formula; symmetry; case; functional; remark; result
Sb2Se3; -; S substitutional on Se (S_Se) (site 1 of 2) in a sheet, 1 in 18; GGA-PBEsol; doubtful: the result may have an error that comes from the set-up or the analysis; CBM depth below vacuum 3.9 eV
Bi2Po2S; R-3m; 2D form, 2 layers; r2SCAN+rVV10; -; conduction-band effective mass 0.06 m0